Calculated properties

Calculations on the exchange reaction Sn(CH₃)₄(g) + BH₃(g) → SnH(CH₃)₃(g) + BH₂CH₃(g) with PBE0-D3(BJ)//ωB97X-D3(BJ) (remark: not checked against measurements) yield a ΔH‡ (298 K, singlet path, vs. separated reactants) of 4.7 kJ mol⁻¹.